Calculated properties

monoclinic LiBiGe2O6 (C2/c, monoclinic)
functional: r2SCAN shifted to the HSE06 gap + spin-orbit coupling
real part of the refractive index at 589 nm with the electric field 10° off the a axis: 1.97
refractive index at 589 nm for light polarized along b: 2.00
index of refraction at 589 nm almost perpendicular to the ab-plane: 2.02

monoclinic SrGa2Br4 (C2/m, monoclinic)
functional: r2SCAN+rVV10 shifted to the HSE06 gap
real part of the refractive index at 589 nm with the electric field 31° off the a axis: 2.18
refractive index at 589 nm at 18° to the c axis: 2.35
refractive index at 589 nm for light polarized along b: 2.58

monoclinic Ba2AcNpO6 (P21/c, monoclinic)
functional: r2SCAN shifted to the HSE06 gap
refractive index at 589 nm at 56° to the c axis: 1.97
refractive index at 589 nm for light polarized along b: 1.99
real part of the refractive index at 589 nm with the electric field 21° off the a axis: 1.99

monoclinic CaY2PtO6 (P21/c, monoclinic)
functional: r2SCAN shifted to the HSE06 gap
RI (λ = 589 nm, ⊥ ab plane): 2.12
real part of the refractive index for E ∥ a at 589 nm: 2.15
refractive index at 589 nm for light polarized along b: 2.17

triclinic C17H15IO2S (P-1, triclinic)
functional: r2SCAN+rVV10 shifted to the HSE06 gap
real part of the refractive index at 589 nm with the electric field 21° off the a axis: 1.65
principal refractive index at 589 nm (28° from b): 1.97
refractive index at 589 nm at 24° to the c axis: 2.34

monoclinic RbLiErCl5 (C2/c, monoclinic)
functional: r2SCAN+rVV10 shifted to the HSE06 gap
refractive index at 589 nm at 6° to the c axis: 1.65
refractive index n for 589 nm light polarised nearly normal to the b–c plane: 1.67
refractive index at 589 nm for light polarized along b: 1.67

triclinic C15H16O5 (P-1, triclinic)
functional: r2SCAN+rVV10 shifted to the HSE06 gap
refractive index at 589 nm at 25° to the c axis: 1.58
real part of the refractive index at 589 nm with the electric field 41° off the a axis: 1.82
principal refractive index at 589 nm (27° from b): 1.93

monoclinic C17H18O4 (Cc, monoclinic)
functional: r2SCAN+rVV10 shifted to the HSE06 gap
RI (λ = 589 nm, ⊥ ab plane): 1.72
refractive index at 589 nm for light polarized along b: 1.85
real part of the refractive index for E ∥ a at 589 nm: 2.01

monoclinic SrGeI4 (C2/m, monoclinic)
functional: r2SCAN+rVV10 shifted to the HSE06 gap
refractive index n for 589 nm light polarised nearly normal to the b–c plane: 2.39
refractive index at 589 nm at 7° to the c axis: 2.43
refractive index at 589 nm for light polarized along b: 2.51

triclinic C8H12BiCu2I5N4 (P-1, triclinic)
functional: r2SCAN shifted to the HSE06 gap + spin-orbit coupling
refractive index at 589 nm at 4° to the c axis: 2.17
principal refractive index at 589 nm (24° from b): 2.23
real part of the refractive index at 589 nm with the electric field 15° off the a axis: 2.52

monoclinic Tl3LaNp2Se6 (C2/m, monoclinic)
functional: r2SCAN+rVV10 shifted to the HSE06 gap
RI (λ = 589 nm, ⊥ ab plane): 2.82
real part of the refractive index for E ∥ a at 589 nm: 3.23
refractive index at 589 nm for light polarized along b: 3.23

monoclinic Ba3SrCa2S6 (C2/m, monoclinic)
functional: r2SCAN+rVV10 shifted to the HSE06 gap
real part of the refractive index for E ∥ a at 589 nm: 2.21
refractive index at 589 nm for light polarized along b: 2.21
RI (λ = 589 nm, ⊥ ab plane): 2.22

triclinic C5H11Cl2NO2PtS (P1, triclinic)
functional: r2SCAN+rVV10 shifted to the HSE06 gap
real part of the refractive index at 589 nm with the electric field 7° off the a axis: 1.73
refractive index at 589 nm at 53° to the c axis: 1.83
refractive index at 589 nm at 37° to the c axis: 1.92

tetragonal MnInBr2F (P4/mmm, tetragonal)
functional: r2SCAN+U+rVV10 shifted to the HSE06 gap
ordinary index no at 589 nm (E ⊥ c): 2.40
refractive index at 589 nm for light polarized along c: 2.51

monoclinic C5H5Cl2Ru (C2/c, monoclinic)
functional: r2SCAN+rVV10 shifted to the HSE06 gap
real part of the refractive index at 589 nm with the electric field 35° off the a axis: 1.91
refractive index at 589 nm for light polarized along b: 2.15
refractive index at 589 nm at 44° to the c axis: 2.46

monoclinic Y2In3PuTe6 (C2/m, monoclinic)
functional: r2SCAN+rVV10 shifted to the HSE06 gap
refractive index at 589 nm for light polarized along b: 3.69
real part of the refractive index at 589 nm with the electric field 7° off the a axis: 3.66
index of refraction at 589 nm almost perpendicular to the ab-plane: 3.94

monoclinic CsBaVSe4 (P21/m, monoclinic)
functional: r2SCAN+rVV10 shifted to the HSE06 gap
refractive index at 589 nm at 41° to the c axis: 2.66
refractive index at 589 nm for light polarized along b: 3.09
real part of the refractive index at 589 nm with the electric field 20° off the a axis: 3.20

trigonal SrSnV2O8 (P-3m1, trigonal)
functional: r2SCAN shifted to the HSE06 gap
ordinary index no at 589 nm (E ⊥ c): 1.91
refractive index at 589 nm for light polarized along c: 1.99

RbCrV2O7 (P2/c)
functional: r2SCAN+U shifted to the HSE06 gap
refractive index at 589 nm at 48° to the c axis: 2.11
real part of the refractive index at 589 nm with the electric field 36° off the a axis: 2.20
refractive index at 589 nm for light polarized along b: 2.32

triclinic InTiF6 (P-1, triclinic)
functional: r2SCAN+U shifted to the HSE06 gap
real part of the refractive index at 589 nm with the electric field 49° off the a axis: 1.50
principal refractive index at 589 nm (30° from b): 1.51
refractive index at 589 nm at 11° to the c axis: 1.52

Li4TaN3 (Ibca)
functional: r2SCAN shifted to the HSE06 gap
real part of the refractive index for E ∥ a at 589 nm: 2.24
refractive index at 589 nm for light polarized along b: 2.30
refractive index at 589 nm for light polarized along c: 2.37

C11H9ClN4OS2 (P-1)
functional: r2SCAN+rVV10 shifted to the HSE06 gap
real part of the refractive index at 589 nm with the electric field 48° off the a axis: 1.60
principal refractive index at 589 nm (34° from b): 1.97
index of refraction at 589 nm almost perpendicular to the ab-plane: 2.22

perovskite NaCoF3
functional: r2SCAN+U shifted to the HSE06 gap
real part of the refractive index for E ∥ a at 589 nm: 1.48
refractive index at 589 nm for light polarized along b: 1.47
refractive index at 589 nm for light polarized along c: 1.48
lab value: refractive index = 1.455 (at 589 nm)

tetragonal NiPd3S4 (P42/m, tetragonal)
functional: r2SCAN shifted to the HSE06 gap
ordinary index no at 589 nm (E ⊥ c): 4.42
refractive index at 589 nm for light polarized along c: 5.18